DFT results

Crystal, Symmetry, Functional, Colour CIELAB (L*), Colour CIELAB (a*), Colour CIELAB (b*), Colour CIELAB (C*)
tetragonal Mo3NiRh4, "I4/mmm, No. 139", r²SCAN, 86, 0.00, -1, 1